Q: What does HSE06 give for Ni16Ti7SiO32 [P-43m] (window: 810 1100)?
A: The wavenumber of the most intense infrared band in the 810–1100 cm⁻¹ region (HSE06) is 826 cm⁻¹, the IR intensity I_IR of the strongest band from 810 to 1100 cm⁻¹ at the HSE06 level is 1476 km/mol per formula unit, the HSE06 integrated infrared intensity per unit volume over the 810–1100 cm⁻¹ region is 2.58 km/mol per Å³, the intensity of the strongest IR band between 810 and 1100 cm⁻¹ relative to the total intensity of the whole IR spectrum (HSE06) is 3 % and the ω_max(Γ) in HSE06 without LO-TO splitting is 826 cm⁻¹.